Sn in P63/mmc, (0001) surface, 15.1 Å film, hydrogen-capped
functional: DFT (PBE)
work function: 4.64 eV

Ti6VW3Si6 in P312
functional: optB88-vdW
energy of mixing from Ti3V2Si3 and Ti3W2Si3 in the P63/mcm structure: -7.566 meV/atom

Si3N4, (0001) film, about 7 Å thick, with As for the outermost N
functional: DFT-LDA
electron affinity: 4.31 eV

Fe2CoPt2MnNi2 in C2/m
functional: RPBE
density of states within about 0.4 eV of the Fermi level: 0.833 states/eV per atom
spin polarisation near the Fermi level: -41.06 %
largest spin moment on one atom: 3.266 μB

ZrTaIr₂Si₂ in Pmn2₁, #31
functional: PW91
remark: doubtful: it includes the strain energy of another functional's geometry
formation energy: -0.94 eV/atom

In2GaSb3 in P3m1, neutral Sb vacancy (next to 1 Ga and 3 In), 24-atom cell, from the pure elements
functional: PBE+D3(BJ)
remark: doubtful: it includes the strain energy of another functional's geometry
formation energy: 2.00 eV

ilmenite-type ZnGeO₃, point defect In_Zn, 1 in 8
functional: DFT-LDA
remark: doubtful: it includes the strain energy of another functional's geometry
substitution energy: 1.63 eV

corundum-type Ga₂O₃, (0001) slab, 9.1 Å film
functional: PBE0@PBE
calculated band gap: 5.01 eV
expt.: bulk Ga2O3 (α, corundum, R-3c): band gap 5.1 eV

InGaS2 in P63mc, sheet, 2 layers
functional: DFT-LDA
remark: doubtful
ionization energy: 6.54 eV

LuSc₂N₃ in P3̄m1, #164, (101̄0) slab, 5.6 Å film
functional: MACE-MPA-0 (machine-learned potential)
surface energy: 2.50 J/m2

ZrTiO4 in Pmn21, (100) surface, 3.9 Å film
functional: PBE+U
electron affinity: 2.86 eV

KMo2AgC2 in P-6m2, neutral Ag-on-C antisite, 24-atom cell, from the pure elements
functional: DFT (PBEsol)
formation energy: 2.70 eV

SnGe₅Si₂ in P3m1, #156, point defect v_Ge⁰ (site 2 of 5), 32-atom cell, from the pure elements
functional: DFT (PBEsol)
remark: doubtful: it includes the strain energy of another functional's geometry
formation energy: 2.38 eV

Mo₃ReS₈ in Pmm2, #25, point defect v_Mo⁰ (site 3 of 3), 24-atom cell
functional: DFT-LDA
density of states within about 0.4 eV of the Fermi level: 0.621 states/eV per atom

Na₂HgO₂ in I4/mmm, #139, (110) slab, 9.8 Å film
functional: PBE+D3(BJ)
remark: doubtful: it includes the strain energy of another functional's geometry
surface energy: 0.46 J/m2

Mg₂Zn₅O₇ in R3m, #160, point defect Ga_Zn (site 5 of 5), 1 in 15
functional: DFT (PBE)
lattice constant a: 3.280 Å
lattice constant c: 55.92 Å
mean distance from the doped site to its 4 nearest neighbours: 1.920 Å
change in volume per atom: 0.627 %

Ta₅MoN₆ in P3̄1m, #162
functional: DFT (PBE)
density of states within about 0.4 eV of the Fermi level: 0.314 states/eV per atom

VMn in Pm-3m, (110) surface, 6.1 Å film
functional: DFT (PBEsol)
remark: doubtful
density of states within about 0.2 eV of the Fermi level: 1.237 states/eV per atom

zinc-blende BP, (110) slab, 8.0 Å film
functional: WC
ionization energy: 5.67 eV

WMoTe₄ in P6̄m2, #187, under +1% of biaxial strain in the (0001) plane
functional: rev-vdW-DF2
lattice constant a: 3.571 Å
lattice constant c: 14.00 Å

Mg₄Ag₅Cd in P4/mmm, #123, (110) slab, 4.8 Å film
functional: PET-OMAD-S (machine-learned potential)
surface energy: 0.86 J/m2

MgHgSeTe in R3m, (11-20) surface, 6.7 Å film
functional: HSE06@PBE
calculated smallest direct gap: 2.150 eV

HfSeS in Cm, #8
functional: PBE+D3(BJ)
shear modulus (Hill average): 26.77 GPa
Young's modulus (Hill average): 64.58 GPa
energy of mixing from HfSe2 and HfS2 in the P-3m1 structure: 2.289 meV/atom
Poisson's ratio (Hill average): 0.206

AlN in F-43m
functional: PBE+D3
calculated widest gap near the Fermi level: 3.295 eV
calculated gap between filled and empty levels: 3.295 eV
expt.: band gap 5.34 eV (zincblende)